DFT results

Na2ThSb2 in P-3m1
functional: r2SCAN+rVV10
wavenumber of the lowest optical phonon at the Γ point: 94 cm^-1
wavenumber of the highest vibrational mode at the Brillouin zone center with TO–LO splitting: 188 cm^-1
average polar-mode frequency ⟨ω⟩: 106 cm^-1

LiAl3 in No. 194
functional: r²SCAN
density: 2.28 g/cm^3
E_hull (compound itself excluded from the hull): 39 meV per atom
cohesive energy per atom: 3.15 eV atom⁻¹
DOS at the Fermi level: 0.32 per eV per atom

CaAuGa in Pnma
functional: r²SCAN
solar absorption efficiency of a flat surface: 40 %
localized surface plasmon resonance quality factor −ε1/ε2 at 350 nm: 0.48
reflectance (350 nm): 46 %
visible light transmittance of a film 10 nm thick: 26 %
absolute reflectance anisotropy between polarizations at 350 nm: 31 points
principal plasma energy ratio ħω_p,mid/ħω_p,max: 0.96

tetragonal TlInTe2 in I4/mcm
functional: HSE06
computed direct band gap: 1.21 eV

LuScNi3B6 in No. 38
functional: r²SCAN
formation energy from the elements: -0.62 eV atom⁻¹

Pb5Al2Te8 in P-3m1
functional: r2SCAN+rVV10
net magnetic moment μ: 0.00 μ_B/atom

Zr4Ni3CuPb4 in No. 215
functional: r²SCAN
formation energy from the elements: -0.41 eV atom⁻¹

Zr3CN2 in No. 164
functional: phonons alone in r2SCAN, at 300 K
mean free path of conduction electrons at 300 K with the r2SCAN meta-GGA: 6.0 nm

Na2LiBi in No. 225, temperature: 300
functional: PET-OMAD, anharmonic (SCPH) (on a structure that the potential relaxed and DFT didn't)
MLIP-based SCPH lowest static phonon frequency of the superlattice at 300 K: -21 cm^-1
lowest static phonon frequency among unit-cell-doubling modes at 300 K from SCPH using a machine-learning interatomic potential: -21 cm^-1
static-limit frequency of the softest q = 0 optical phonon (if polar) at 300 K from SCPH with a machine-learned force field: 93 cm^-1
anharmonicity metric σA (MLFF-based SCPH, T = 300 K): 0.58
dynamical stabilization temperature (SCPH, machine-learned potential): 830 K

Hf2Ta3Re in No. 166
functional: PBEsol
logarithmic average phonon frequency ω_log: 13.1 meV
clean-limit London penetration depth: 57 nm
clean-limit coherence length: 201 nm
Fermi-surface variation of the superconducting energy gap Δ: 73 %
twice the first moment of the Eliashberg function α²F(ω): 120 meV²

NbSe3 (niobium triselenide) in No. 11
functional: r²SCAN
solar absorption efficiency of a flat surface: 57 %
visible light transmittance of a film 200 nm thick: 1 %
reflectance (633 nm): 40 %
localized surface plasmon resonance quality factor −ε1/ε2 at 633 nm: 0.00
absolute reflectance anisotropy between polarizations at 633 nm: 34 points

PrPdCd2Zn2 in No. 38
functional: a learned potential, Reuss's bound at 300 K, on a structure that the potential relaxed and DFT didn't
KR (300 K, MLIP): 80.7 GPa

YCuOSe in No. 166
functional: LDA
volume per atom: 15.7 Å³ per atom

fcc scandium dihydride, element: Sc
functional: PBEsol, harmonic
lowest Γ-point optical phonon frequency (PBEsol, negative if imaginary): 1022 cm^-1
PBEsol wavenumber of the highest mode at q = 0 with no LO-TO correction: 1208 cm^-1
lowest phonon frequency at cell-doubling q-points (PBEsol, negative if imaginary): 173 cm^-1
most negative phonon frequency (PBEsol, 0 if no imaginary modes): 0 cm^-1
ω_max (PBEsol phonons): 1240 cm^-1
mean vibrational frequency calculated with the PBEsol functional: 813 cm^-1

LiAg2Ge in No. 225
functional: r²SCAN
net magnetic moment μ: 0.00 μ_B/atom

TaSi2 (tantalum disilicide) in No. 139
functional: PBE
formation energy from the elements: -0.41 eV atom⁻¹
experimental value: TaSi2 (P6222): formation enthalpy -116 kJ/mol, or -0.402 eV/atom (298 K)